Computed values

HSE06-D3(BJ)//r2SCAN+rVV10 predicts that the etch step (*O)2SiF2 + HCl(g) + NH3(g) → (*O)SiClF2 + *OH + NH3(g) (HCl breaking the Si-O back bond, with NH3 as the proton's relay) on (0001) face of alpha-quartz SiO₂ bearing 9.7 geminal silanols per square nanometer (1.44 nm² supercell) (remark: r2SCAN+rVV10 missed its lab check on barriers; a higher saddle may lie on the way; a proton is already shared or passed in the adsorbed state; the saddle covers only a later part of the step) has an Ea (from the adsorbed state) of 1.89 eV.